Crystal; Case; Method; Remark; Mean static electronic polarisability [Å³]
gaseous Sb(OEt)3; name: triethoxoantimony; ωB97M-V without VV10//ωB97X-D3(BJ); not checked against measurements; 18.9
gaseous InO2; name: indium dioxide; ωB97M-V without VV10//ωB97X-D3(BJ); not checked against measurements; 6.33
gaseous MgCl(NH2); name: amidochloromagnesium; ωB97M-V without VV10//ωB97X-D3(BJ); not checked against measurements; 6.97
gaseous AsF3; name: arsenic trifluoride; ωB97M-V without VV10//ωB97X-D3(BJ); not checked against measurements; 4.39
gaseous (SiH3)2O; name: disiloxane; ωB97M-V without VV10//ωB97X-D3(BJ); not checked against measurements; 8.41
gaseous CS; name: carbon monosulfide; ωB97M-V without VV10//ωB97X-D3(BJ); not checked against measurements; 4.26
gaseous SnBr3; name: tin tribromide; ωB97M-V without VV10//ωB97X-D3(BJ); not checked against measurements; 16.6
gaseous HfBr(NMe2)2; name: bromobis(dimethylamido)hafnium; ωB97M-V without VV10//ωB97X-D3(BJ); not checked against measurements; 21.3
gaseous SnMe2Cl2; name: dichlorodimethyltin; ωB97M-V without VV10//ωB97X-D3(BJ); not checked against measurements; 13.8
gaseous AlMe2(OMe); name: methoxodimethylaluminium; ωB97M-V without VV10//ωB97X-D3(BJ); not checked against measurements; 10.2
gaseous AsH(iPr); name: hydrido(isopropyl)arsenic; ωB97M-V without VV10//ωB97X-D3(BJ); not checked against measurements; 10.7
gaseous Co(CO)(NO)(PF3); name: carbonyl(nitrosyl)(trifluorophosphine)cobalt; ωB97M-V without VV10//ωB97X-D3(BJ); "not checked against measurements; spin-contaminated"; 13.0